DFT results

At the MACE-MPA-0 (machine-learned potential) level, the (110) surface of TiFe [Pm-3m] (16.5 Å film) shows a surface energy of 2.4 J m⁻².

At the SevenNet-0 (machine-learned potential) level, the (110) surface of ScInN2 [P4/mmm] (11.4 Å film) shows a surface energy of 0.8 J m⁻².

At the MACE-MPA-0+D3(BJ) (machine-learned potential) level, a (11-20)-oriented surface of ordered Cs$_{0.5}$Rb$_{0.5}$Cl$_{0.5}$I$_{0.5}$ [R3m] (5.1 Å film) shows a surface energy of 0.3 J m⁻².

At the DFT (PBE) level, the (11-20) surface of TiHfCN [R3m] (7.8 Å film) (remark: doubtful: it includes the strain energy of another functional's geometry) shows a surface energy of 3.2 J m⁻².

According to SevenNet-0 (machine-learned potential), a (001)-oriented surface of IrPtSi$_{2}$ [P2$_{1}$/m] (12.1 Å film) has a surface energy of 0.9 J m⁻².

At the revPBE+D3(BJ) level, a (10-10)-oriented surface of GaSe (gallium(II) selenide) [P6$_{3}$/mmc] (13.0 Å film) (remark: doubtful: it includes the strain energy of another functional's geometry) shows a surface energy of 0.7 J m⁻².

At the PET-MAD-S 1.6 (machine-learned potential) level, a (010)-oriented surface of YScInN$_{3}$ [Imm2] (4.7 Å film) shows a surface energy of 1.1 J m⁻².

At the DFT (PBEsol) level, a (10-10)-oriented surface of ordered Sn$_{0.5}$Ge$_{0.5}$ [P6$_{3}$/mmc] (6.7 Å film) shows a surface energy of 0.6 J m⁻².

According to PET-OMat-S (machine-learned potential), a (001)-oriented surface of rock-salt scandium mononitride [Fm-3m] (18.0 Å film) has a surface energy of 1.2 J m⁻².

At the DFT (PBE) level, a (11-20)-oriented surface of Al$_{2}$O$_{3}$ (aluminium oxide) [R-3] (7.3 Å film) shows a surface energy of 1.6 J m⁻². Experimentally, Al2O3 (phase not stated) has a mean surface energy of 0.905 J/m² (face).

At the r2SCAN+rVV10 level, a (100)-oriented surface of tetragonal diiron arsenide (5.5 Å film) (remark: doubtful: it includes the strain energy of another functional's geometry) shows a surface energy of 1.4 J m⁻².

At the DFT (PBEsol) level, the (010) surface of CaMgF4 [Cmmm] (7.1 Å film) (remark: doubtful: it includes the strain energy of another functional's geometry) shows a surface energy of 0.5 J m⁻².